We ran HSE06 on a complex of a beryllium-on-silicon substitution and hydrogen in an interstitial position (Be_Si–Hᵢ) in 4H-SiC (4H polytype, charge 0, spin 1/2, on the quasi-cubic site of Si, about C1 symmetry, nucleus: H with 1 C at 1.08 Å, part of the defect, 2.45 Å from the atom with the most spin) and found that its smallest-magnitude principal value of the ¹H hyperfine tensor is -0.18 MHz, its ¹H principal hyperfine coupling constant (intermediate in magnitude) is -2.51 MHz and its largest-magnitude principal value of the ¹H hyperfine tensor is 5.09 MHz.

We ran HSE06 on a complex of an yttrium-on-zirconium substitution and hydrogen in an interstitial position (Y_Zr–Hᵢ) in ordered Hf₀.₅Zr₀.₅O₂ in Pc (polar orthorhombic phase, Hf and Zr in alternate (001) planes, charge -1, spin 1/2, about C1 symmetry, nucleus: H with 1 O at 1.01 Å, 2 Hf at 2.40 to 2.41 Å, 1 Zr at 2.50 Å and 1 Y at 2.69 Å, part of the defect, 2.5 Å from the atom with the most spin) (remark: this charge is never the stable one) and found that its smallest-magnitude principal value of the ¹H hyperfine tensor is -2.28 MHz, its ¹H principal hyperfine coupling constant (intermediate in magnitude) is -5.86 MHz and its largest-magnitude principal value of the ¹H hyperfine tensor is 53.5 MHz.

We ran HSE06 on a complex of a magnesium-on-boron substitution and hydrogen in an interstitial position (Mg_B–Hᵢ) in h-BN in P6₃/mmc (at the measured lattice, charge -1, spin 1/2, about Cs symmetry, nucleus: H with 1 N at 1.02 Å and 1 Mg at 2.07 Å, part of the defect, 4.12 Å from the atom with the most spin) (remark: this charge is never the stable one) and found that its smallest-magnitude principal value of the ¹H hyperfine tensor is 2.46 MHz, its ¹H principal hyperfine coupling constant (intermediate in magnitude) is -3.02 MHz and its largest-magnitude principal value of the ¹H hyperfine tensor is -5.50 MHz.

We ran HSE06 on a complex of an aluminum-on-titanium substitution and hydrogen in an interstitial position (Al_Ti–Hᵢ) in anatase TiO₂ in I4₁/amd (charge +1, spin 1/2, about Cs symmetry, nucleus: H with 1 O at 0.98 Å, part of the defect, 3.83 Å from the atom with the most spin) (remark: a lower, rearranged state exists) and found that its smallest-magnitude principal value of the ¹H hyperfine tensor is -1.41 MHz, its ¹H principal hyperfine coupling constant (intermediate in magnitude) is -1.82 MHz and its largest-magnitude principal value of the ¹H hyperfine tensor is 2.00 MHz.